First-principles data

## Y₄S₃O₄ (Amm2, orthorhombic)
DFT (r2SCAN) results
a: 8.156 angstrom
unit-cell edge length b: 3.775 angstrom
cell length c: 12.07 angstrom
density ρ: 4.607 g/cm3
avg. NN distance rNN: 2.274 angstrom
Y–neighbour distance averaged over the 4 closest atoms: 2.246 angstrom

## PtNi₇Ge₅Si₃ (Pm, monoclinic)
DFT (r2SCAN) results
a: 5.282 angstrom
unit-cell edge length b: 3.450 angstrom
cell length c: 11.58 angstrom

## Au-Sn compound Au₈Sn (I4/mmm, tetragonal)
DFT (r2SCAN) results
a: 8.918 angstrom
cell length c: 4.102 angstrom
density ρ: 17.25 g/cm3
avg. NN distance rNN: 2.919 angstrom
Au–neighbour distance averaged over the 12 closest atoms: 2.947 angstrom

## PtPd₂Te₆ (platinum palladium telluride) (P3̄m1, trigonal), sulfur on the tellurium site (S_Te) (site 2 of 3), 1/24 substitution
DFT (r2SCAN) results
a: 4.050 angstrom
cell length c: 15.78 angstrom
average nearest-neighbor distance at the 3-coordinate dopant site: 2.514 angstrom
relative variation of the volume per atom: -1.192 %

## Ag₂TeI₆, two-dimensional structure
DFT (r2SCAN) results
a: 7.475 angstrom
thickness excluding van der Waals radii: 3.451 angstrom

## In2Ga6P7As (Cm)
DFT (r2SCAN) results
a: 13.71 angstrom
unit-cell edge length b: 7.902 angstrom
cell length c: 7.911 angstrom

## MgZn₃S₂Te₂ (P3m1, trigonal), copper on the magnesium site (Cu_Mg) (next to 3 S and 1 Te), 1/6 substitution
DFT (r2SCAN) results
a: 4.086 angstrom
cell length c: 27.16 angstrom
average nearest-neighbor distance at the 4-coordinate dopant site: 2.434 angstrom
relative variation of the volume per atom: -1.290 %

## ScZn₂SbO₆ (R3, rhombohedral)
DFT (r2SCAN) results
a: 5.231 angstrom
cell length c: 14.04 angstrom

## Pd-In compound PdIn₂ (Fddd, orthorhombic)
DFT (r2SCAN) results
a: 5.476 angstrom
unit-cell edge length b: 9.943 angstrom
cell length c: 18.06 angstrom
density ρ: 9.082 g/cm3
avg. NN distance rNN: 2.779 angstrom
minimum atomic pair distance r_min: 2.741 angstrom

## MgPd₃O₆ (magnesium palladium oxide) (Cmmm, orthorhombic), copper on the palladium site (Cu_Pd) (6-fold site), 1/12 substitution
DFT (r2SCAN) results
a: 7.101 angstrom
unit-cell edge length b: 9.887 angstrom
cell length c: 3.097 angstrom
average nearest-neighbor distance at the 6-coordinate dopant site: 1.990 angstrom
relative variation of the volume per atom: -0.812 %

## Fe2IrAl3 (P4/mmm)
DFT (PBEsol) results
a: 2.902 angstrom
cell length c: 8.641 angstrom
density ρ: 8.785 g/cm3
avg. NN distance rNN: 2.490 angstrom
minimum atomic pair distance r_min: 2.468 angstrom

## Hf-Co-Al compound HfCo₂Al₅ (I4/mmm, tetragonal), platinum on the cobalt site (Pt_Co), 1/8 substitution
DFT (r2SCAN) results
a: 3.955 angstrom
cell length c: 14.65 angstrom
average nearest-neighbor distance at the 12-coordinate dopant site: 2.635 angstrom
relative variation of the volume per atom: 1.420 %